Computed values

Task: estimate the PET-OMat-S (machine-learned potential) result for cubic Fe6GaGe (Fm-3m).
Answer: bulk modulus K 140 GPa

Q: What does r2SCAN meta-GGA give for a neutral Al monovacancy (V_Al) (next to 6 Al and 5 Pt) in triclinic Pt4Cu2Al9 (P-1) (periodic cell with 30 atoms)?
A: The mean radial shift ⟨Δr⟩ of the defect's first neighbours (negative if inward) is -0.052 Å and the maximum host-atom displacement is 0.253 Å.

Task: estimate the r2SCAN meta-GGA result for monoclinic KAsF6(001) surface (C2/m) (t_film = 16.8 Å).
Answer: electron affinity χ 3.54 eV

Task: estimate the HSE06 hybrid DFT result for tetragonal NbRu2Fe(110) surface (P4/mmm) (t_film = 8.8 Å) (remark: doubtful: it includes the strain energy of another functional's geometry).
Answer: surface energy per unit area 2.60 J/m2

Task: estimate the HSE06 hybrid DFT result for Cd3Hg2Se2Te3 (Cm).
Answer: mean atomic volume 32.8 Å³ per atom

Q: What does HISS give for a (101) film of SrRuGa (about 8 Å thick (on the ordered crystal's own axes), with Sn for the outermost Ga)?
A: The calculated bandgap is 0.00 eV.

Task: estimate the r²SCAN+SOC result for a neutral Mo monovacancy (V_Mo) in orthorhombic Y3MoC3 (Cmcm) (periodic cell with 28 atoms).
Answer: electronic density of states near the Fermi level (within about 0.4 eV) 0.333 states/eV per atom

Task: estimate the PET-MAD-S 1.6 (machine-learned potential) result for Bi incorporated on the Sb sublattice (Bi_Sb) in trigonal RbGaSbH (P3m1) (1 of 9 replaced).
Answer: substitution energy 0.31 eV

Q: What does AM05 give for In2GaBP4 (Pmm2) (remark: doubtful: it includes the strain energy of another functional's geometry)?
A: The enthalpy of mixing ΔH_mix from the Pmm2 end members Ga3BP4 and In3BP4 is 33.01 meV atom⁻¹.

Q: What does MS2 give for orthorhombic Al5P2AsSb2(100) surface (Imm2) (t_film = 6.1 Å) (remark: doubtful: it includes the strain energy of another functional's geometry)?
A: The surface energy per unit area is 0.85 J/m2.

Task: estimate the PET-OMat-S (machine-learned potential) result for tetragonal VCrFe(100) surface (P4/nmm) (t_film = 7.1 Å).
Answer: surface energy per unit area 3.05 J/m2

Task: estimate the r2SCAN meta-GGA result for neutral N in an interstitial position (N_i) in tetragonal Mg2TaPd9 (P4/mmm) (periodic cell with 24 atoms).
Answer: maximum host-atom displacement 0.148 Å